## AlCl adsorbed on Al/Ir-terminated IrAl(110)
r²SCAN+rVV10//rev-vdW-DF2 results
remark: the same calculation in rev-vdW-DF2 missed its lab check on binding energies
adsorption Gibbs free energy ΔG_ads(T, p) at T = 200 °C and p = 10 Pa, harmonic approximation: -2.73 eV
adsorption Gibbs free energy ΔG_ads(T, p) at T = 300 °C and p = 10 Pa, harmonic approximation: -2.49 eV
adsorption Gibbs free energy ΔG_ads(T, p) at T = 400 °C and p = 10 Pa, harmonic approximation: -2.26 eV

## AlH2Cp adsorbed on Al/Ni-terminated NiAl(110)
RPBE//rev-vdW-DF2 results
remark: the same calculation in rev-vdW-DF2 missed its lab check on binding energies; some starts fell apart, so it may be short-lived
adsorption Gibbs free energy ΔG_ads(T, p) at T = 200 °C and p = 10 Pa, harmonic approximation: -0.02 eV
adsorption Gibbs free energy ΔG_ads(T, p) at T = 300 °C and p = 10 Pa, harmonic approximation: 0.24 eV
adsorption Gibbs free energy ΔG_ads(T, p) at T = 400 °C and p = 10 Pa, harmonic approximation: 0.49 eV

## surface-bound SiH₃CH₃ on IrSi (011) in the b < a < c axis setting, Si-terminated
rev-vdW-DF2 results
remark: this method missed its lab check on binding energies
adsorption Gibbs free energy ΔG_ads(T, p) at T = 200 °C and p = 10 Pa, harmonic approximation: 0.70 eV
adsorption Gibbs free energy ΔG_ads(T, p) at T = 300 °C and p = 10 Pa, harmonic approximation: 0.92 eV
adsorption Gibbs free energy ΔG_ads(T, p) at T = 400 °C and p = 10 Pa, harmonic approximation: 1.13 eV

## H₂O(ads) on Si-terminated MoSi₂(112), tetragonal phase
r²SCAN+rVV10//rev-vdW-DF2 results
remark: the same calculation in rev-vdW-DF2 missed its lab check on binding energies
adsorption Gibbs free energy ΔG_ads(T, p) at T = 200 °C and p = 10 Pa, harmonic approximation: 0.52 eV
adsorption Gibbs free energy ΔG_ads(T, p) at T = 300 °C and p = 10 Pa, harmonic approximation: 0.73 eV
adsorption Gibbs free energy ΔG_ads(T, p) at T = 400 °C and p = 10 Pa, harmonic approximation: 0.94 eV

## Mo₂N(001) slab (β phase, Mo/N termination) with MoF₆ adsorbed
optB88-vdW//rev-vdW-DF2 results
remark: the same calculation in rev-vdW-DF2 missed its lab check on binding energies
adsorption Gibbs free energy ΔG_ads(T, p) at T = 200 °C and p = 10 Pa, harmonic approximation: -2.79 eV
adsorption Gibbs free energy ΔG_ads(T, p) at T = 300 °C and p = 10 Pa, harmonic approximation: -2.53 eV
adsorption Gibbs free energy ΔG_ads(T, p) at T = 400 °C and p = 10 Pa, harmonic approximation: -2.28 eV

## surface-bound SiF₃CH₃ on silicon-terminated NbSi₂(101̄2)
rev-vdW-DF2 results
remark: this method missed its lab check on binding energies
adsorption Gibbs free energy ΔG_ads(T, p) at T = 200 °C and p = 10 Pa, harmonic approximation: 0.82 eV
adsorption Gibbs free energy ΔG_ads(T, p) at T = 300 °C and p = 10 Pa, harmonic approximation: 1.04 eV
adsorption Gibbs free energy ΔG_ads(T, p) at T = 400 °C and p = 10 Pa, harmonic approximation: 1.26 eV

## AlCp adsorbed on Al-terminated θ-CuAl2(001)
rev-vdW-DF2 results
remark: this method missed its lab check on binding energies
adsorption Gibbs free energy ΔG_ads(T, p) at T = 200 °C and p = 10 Pa, harmonic approximation: -0.10 eV
adsorption Gibbs free energy ΔG_ads(T, p) at T = 300 °C and p = 10 Pa, harmonic approximation: 0.14 eV
adsorption Gibbs free energy ΔG_ads(T, p) at T = 400 °C and p = 10 Pa, harmonic approximation: 0.37 eV

## HiPr-amd adsorbed on Ni-terminated δ-Ni2Si(100) (axes b < a < c), HiPr-amd: N,N'-diisopropylacetamidine
optB88-vdW//rev-vdW-DF2 results
remark: the same calculation in rev-vdW-DF2 missed its lab check on binding energies
adsorption Gibbs free energy ΔG_ads(T, p) at T = 200 °C and p = 10 Pa, harmonic approximation: -0.50 eV
adsorption Gibbs free energy ΔG_ads(T, p) at T = 300 °C and p = 10 Pa, harmonic approximation: -0.18 eV
adsorption Gibbs free energy ΔG_ads(T, p) at T = 400 °C and p = 10 Pa, harmonic approximation: 0.13 eV

## adsorbed CO on Mo(321)
rev-vdW-DF2 results
remark: this method missed its lab check on binding energies
adsorption Gibbs free energy ΔG_ads(T, p) at T = 200 °C and p = 10 Pa, harmonic approximation: -1.07 eV
adsorption Gibbs free energy ΔG_ads(T, p) at T = 300 °C and p = 10 Pa, harmonic approximation: -0.84 eV
adsorption Gibbs free energy ΔG_ads(T, p) at T = 400 °C and p = 10 Pa, harmonic approximation: -0.60 eV

## adsorbed SiCl₂ on Ni(111)
r²SCAN+rVV10//rev-vdW-DF2 results
remark: the same calculation in rev-vdW-DF2 missed its lab check on binding energies
adsorption Gibbs free energy ΔG_ads(T, p) at T = 200 °C and p = 10 Pa, harmonic approximation: -2.03 eV
adsorption Gibbs free energy ΔG_ads(T, p) at T = 300 °C and p = 10 Pa, harmonic approximation: -1.78 eV
adsorption Gibbs free energy ΔG_ads(T, p) at T = 400 °C and p = 10 Pa, harmonic approximation: -1.53 eV

## adsorbed AlH₃ on Ir(111)
rev-vdW-DF2 results
remark: this method missed its lab check on binding energies; a bond is so stretched that an adsorbate may be little more than its pieces
adsorption Gibbs free energy ΔG_ads(T, p) at T = 200 °C and p = 10 Pa, harmonic approximation: -3.01 eV
adsorption Gibbs free energy ΔG_ads(T, p) at T = 300 °C and p = 10 Pa, harmonic approximation: -2.77 eV
adsorption Gibbs free energy ΔG_ads(T, p) at T = 400 °C and p = 10 Pa, harmonic approximation: -2.53 eV

## Cu(hfac)2 adsorbed on Cu(111), hfac: hexafluoroacetylacetonate
optB88-vdW//rev-vdW-DF2 results
remark: the same calculation in rev-vdW-DF2 missed its lab check on binding energies
adsorption Gibbs free energy ΔG_ads(T, p) at T = 200 °C and p = 10 Pa, harmonic approximation: -0.69 eV
adsorption Gibbs free energy ΔG_ads(T, p) at T = 300 °C and p = 10 Pa, harmonic approximation: -0.41 eV
adsorption Gibbs free energy ΔG_ads(T, p) at T = 400 °C and p = 10 Pa, harmonic approximation: -0.14 eV

## Al(C₂H₅)₂(acac) adsorbed on the Al/Sc-terminated (111) surface of Al₃Sc, acac: acetylacetonate
rev-vdW-DF2 results
remark: this method missed its lab check on binding energies
adsorption Gibbs free energy ΔG_ads(T, p) at T = 200 °C and p = 10 Pa, harmonic approximation: 0.06 eV
adsorption Gibbs free energy ΔG_ads(T, p) at T = 300 °C and p = 10 Pa, harmonic approximation: 0.39 eV
adsorption Gibbs free energy ΔG_ads(T, p) at T = 400 °C and p = 10 Pa, harmonic approximation: 0.72 eV

## SiH₃N(CH₃)₂(ads) on Si-terminated WSi₂(112), tetragonal phase
rev-vdW-DF2 results
remark: this method missed its lab check on binding energies
adsorption Gibbs free energy ΔG_ads(T, p) at T = 200 °C and p = 10 Pa, harmonic approximation: 0.10 eV
adsorption Gibbs free energy ΔG_ads(T, p) at T = 300 °C and p = 10 Pa, harmonic approximation: 0.37 eV
adsorption Gibbs free energy ΔG_ads(T, p) at T = 400 °C and p = 10 Pa, harmonic approximation: 0.65 eV

## adsorbed CH₃CCH on W(110)
RPBE//rev-vdW-DF2 results
remark: the same calculation in rev-vdW-DF2 missed its lab check on binding energies
adsorption Gibbs free energy ΔG_ads(T, p) at T = 200 °C and p = 10 Pa, harmonic approximation: -2.19 eV
adsorption Gibbs free energy ΔG_ads(T, p) at T = 300 °C and p = 10 Pa, harmonic approximation: -1.92 eV
adsorption Gibbs free energy ΔG_ads(T, p) at T = 400 °C and p = 10 Pa, harmonic approximation: -1.65 eV

## C₂H₆* on Co/Si-terminated CoSi(100)
r²SCAN+rVV10//rev-vdW-DF2 results
remark: the same calculation in rev-vdW-DF2 missed its lab check on binding energies; the slab's lower magnetic state isn't used
adsorption Gibbs free energy ΔG_ads(T, p) at T = 200 °C and p = 10 Pa, harmonic approximation: 0.57 eV
adsorption Gibbs free energy ΔG_ads(T, p) at T = 300 °C and p = 10 Pa, harmonic approximation: 0.77 eV
adsorption Gibbs free energy ΔG_ads(T, p) at T = 400 °C and p = 10 Pa, harmonic approximation: 0.97 eV

## SiF₄* on Ni/Si-terminated NiSi(111)
optB88-vdW//rev-vdW-DF2 results
remark: the same calculation in rev-vdW-DF2 missed its lab check on binding energies
adsorption Gibbs free energy ΔG_ads(T, p) at T = 200 °C and p = 10 Pa, harmonic approximation: 0.77 eV
adsorption Gibbs free energy ΔG_ads(T, p) at T = 300 °C and p = 10 Pa, harmonic approximation: 0.98 eV
adsorption Gibbs free energy ΔG_ads(T, p) at T = 400 °C and p = 10 Pa, harmonic approximation: 1.19 eV

## adsorbed CH₂NH on Ru(0001)
optB88-vdW//rev-vdW-DF2 results
remark: the same calculation in rev-vdW-DF2 missed its lab check on binding energies
adsorption Gibbs free energy ΔG_ads(T, p) at T = 200 °C and p = 10 Pa, harmonic approximation: -0.54 eV
adsorption Gibbs free energy ΔG_ads(T, p) at T = 300 °C and p = 10 Pa, harmonic approximation: -0.27 eV
adsorption Gibbs free energy ΔG_ads(T, p) at T = 400 °C and p = 10 Pa, harmonic approximation: 0.00 eV

## surface-bound Al(CH₃)BrCl on aluminum-terminated Al₃Ti(110)
RPBE//rev-vdW-DF2 results
remark: the same calculation in rev-vdW-DF2 missed its lab check on binding energies
adsorption Gibbs free energy ΔG_ads(T, p) at T = 200 °C and p = 10 Pa, harmonic approximation: 0.37 eV
adsorption Gibbs free energy ΔG_ads(T, p) at T = 300 °C and p = 10 Pa, harmonic approximation: 0.63 eV
adsorption Gibbs free energy ΔG_ads(T, p) at T = 400 °C and p = 10 Pa, harmonic approximation: 0.90 eV

## Br(ads) on TiSi(210) (Si termination, cell axes b < c < a)
rev-vdW-DF2 results
remark: this method missed its lab check on binding energies
adsorption Gibbs free energy ΔG_ads(T, p) at T = 200 °C and p = 10 Pa, harmonic approximation: -2.27 eV
adsorption Gibbs free energy ΔG_ads(T, p) at T = 300 °C and p = 10 Pa, harmonic approximation: -2.07 eV
adsorption Gibbs free energy ΔG_ads(T, p) at T = 400 °C and p = 10 Pa, harmonic approximation: -1.87 eV

## CH₃CCC(CH₃)O on CsCl-type RuSi(110) terminated by both Ru and Si
r²SCAN+rVV10//rev-vdW-DF2 results
remark: the same calculation in rev-vdW-DF2 missed its lab check on binding energies
adsorption Gibbs free energy ΔG_ads(T, p) at T = 200 °C and p = 10 Pa, harmonic approximation: -1.12 eV
adsorption Gibbs free energy ΔG_ads(T, p) at T = 300 °C and p = 10 Pa, harmonic approximation: -0.79 eV
adsorption Gibbs free energy ΔG_ads(T, p) at T = 400 °C and p = 10 Pa, harmonic approximation: -0.46 eV

## Al(EtCp) adsorbed on Al-terminated RuAl(100)
r²SCAN+rVV10//rev-vdW-DF2 results
remark: the same calculation in rev-vdW-DF2 missed its lab check on binding energies
adsorption Gibbs free energy ΔG_ads(T, p) at T = 200 °C and p = 10 Pa, harmonic approximation: 0.09 eV
adsorption Gibbs free energy ΔG_ads(T, p) at T = 300 °C and p = 10 Pa, harmonic approximation: 0.37 eV
adsorption Gibbs free energy ΔG_ads(T, p) at T = 400 °C and p = 10 Pa, harmonic approximation: 0.64 eV

## CH₃OH* on Al/Rh-terminated RhAl(110)
r²SCAN+rVV10//rev-vdW-DF2 results
remark: the same calculation in rev-vdW-DF2 missed its lab check on binding energies
adsorption Gibbs free energy ΔG_ads(T, p) at T = 200 °C and p = 10 Pa, harmonic approximation: 0.39 eV
adsorption Gibbs free energy ΔG_ads(T, p) at T = 300 °C and p = 10 Pa, harmonic approximation: 0.62 eV
adsorption Gibbs free energy ΔG_ads(T, p) at T = 400 °C and p = 10 Pa, harmonic approximation: 0.85 eV

## PtF4 adsorbed on Si-terminated PtSi(011) (axes b < a < c)
rev-vdW-DF2 results
remark: this method missed its lab check on binding energies
adsorption Gibbs free energy ΔG_ads(T, p) at T = 200 °C and p = 10 Pa, harmonic approximation: -4.22 eV
adsorption Gibbs free energy ΔG_ads(T, p) at T = 300 °C and p = 10 Pa, harmonic approximation: -3.96 eV
adsorption Gibbs free energy ΔG_ads(T, p) at T = 400 °C and p = 10 Pa, harmonic approximation: -3.70 eV